Calculated properties

formula  case  functional  remark  result
α-cristobalite SiO2(101) with 4.9 single silanols per nm²  band of the skeletal bend at C bonded to two C and Si (mixed with the C-C stretch of CH bonded to two C; antisymmetric Si-O stretch of O bonded to two Si; one mode per cell) at the reacting site after the step O-H* + SiPh(OMe)3 → O-SiPh(OMe)2* + MeOH, 1.6 nm² cell  DFT (PBEsol)  not checked against measurements; the product may have lower forms; rough, from few k-points  in-plane infrared intensity Ix + Iy per cell 54 km/mol
am-InGaZnO4  O atom (of a hydroxyl; neighbours Zn at 2.00 Å (which has 4 O), In at 2.17 Å (5 O); H at 0.970 Å; 0.97 Å from the defect) at interstitial H (charge +1; as a hydroxyl; nearest metals Zn at 2.4 Å, Ga at 2.5 Å, In at 2.8 Å, In at 2.9 Å and Zn at 2.9 Å)  r2SCAN ΔSCF  a learned potential made the glass; includes a lasting rearrangement of the glass; without the cell's charged background, about 0.2 eV higher per unit of positive charge  O 1s binding energy relative to the average for oxygen in the defect-free film 1.32 eV